Calculated properties

L12 NbRu3 (#221), r2SCAN structure | PBEsol | vF (Fermi-surface average) 6.17 ×10⁵ m/s
gas-phase dissociative ionization e⁻ + Si(nPr)F2 → SiF2⁺ + nPr + 2 e⁻ | CCSD(T)//ωB97X-D3(BJ) (remark: not checked against measurements) | thermochemical threshold at 0 K 12.38 eV
magnesium–cobalt neutral-atom pair in isolation, lowest electronic state found, head-on collision, by centre-of-mass energy | scalar-relativistic Hartree-Fock (remark: not checked against measurements) | distance of closest approach at 3000 eV 0.2843 Å
the reaction Ru(chd)(CO)3* + O* → Ru(CO)3* + cyclo[CH(O)CH2CH2CHCHCH]* on Ru(0001), chd: 1,3-cyclohexadiene | optB88-vdW//rev-vdW-DF2 (remark: the same calculation in rev-vdW-DF2 missed its lab check; only an estimate, as no saddle converged) | activation energy Ea (reference: reactants adsorbed separately) 2.34 eV